First-principles data

1. YNi2Si2 (space group Pbcm): DFT-r2SCAN E_form -0.66 eV/atom
2. cubic AgBr(100) grown on cubic ZnSe(100): r2SCAN+rVV10 interface separation energy 0.704 J/m2, minimum interfacial distance 2.70 angstrom, dipole potential step across the interface -0.642 eV
3. cubic MgAg(110) contact to trigonal MgCl2(0001): r2SCAN+rVV10 with HSE06 band edges (remark: this method failed a lab check: a barrier's change between two metals on one substrate) n-type Schottky barrier 1.70 eV, p-type Schottky barrier 5.30 eV
4. cubic NdCd(110) grown on cubic NaCl(100), lattice match 2: r2SCAN+rVV10 minimum interfacial distance 3.16 angstrom, dipole potential step across the interface 1.24 eV
5. cubic NaBr(100) grown on cubic SrTiO3(100): r2SCAN+rVV10 with HSE06 band edges band offset VBM(NaBr) − VBM(SrTiO3) 1.18 eV, band offset CBM(NaBr) − CBM(SrTiO3) 3.18 eV
6. tetragonal MgF2(110) grown on tetragonal CdGeAs2(101): r2SCAN+rVV10 with HSE06 band edges band offset VBM(MgF2) − VBM(CdGeAs2) -6.68 eV, band offset CBM(MgF2) − CBM(CdGeAs2) 2.50 eV
7. tetragonal Mo2N(100) grown on tetragonal BaTiO3(210): r2SCAN+rVV10 minimum interfacial distance 1.98 angstrom, dipole potential step across the interface 0.790 eV
8. F-43m AlP(110) on I-42d ZnGeAs2(110): r2SCAN+rVV10 with HSE06 band edges band offset VBM(AlP) − VBM(ZnGeAs2) -1.35 eV, band offset CBM(AlP) − CBM(ZnGeAs2) -0.108 eV
9. tetragonal InGaP2(100) [zincblende (110)] grown on tetragonal AlGaAs2(100) [zincblende (110)]: r2SCAN+rVV10 with HSE06 band edges band offset VBM(InGaP2) − VBM(AlGaAs2) -0.112 eV, band offset CBM(InGaP2) − CBM(AlGaAs2) -0.0816 eV
10. RuO2 on Si(111): r2SCAN with HSE06 band edges (remark: this method failed a lab check: a barrier's change between two nitrides or other such compounds on Si or Ge) n-type Schottky barrier 0.321 eV, p-type Schottky barrier 0.798 eV
11. cubic La2O3(110) grown on hexagonal CaP(10-10): r2SCAN+rVV10 interface separation energy 1.37 J/m2, minimum interfacial distance 2.16 angstrom, dipole potential step across the interface -1.02 eV
12. cubic BaF2(110) grown on tetragonal CuInS2(110): r2SCAN+rVV10 with HSE06 band edges band offset VBM(BaF2) − VBM(CuInS2) -4.44 eV, band offset CBM(BaF2) − CBM(CuInS2) 3.21 eV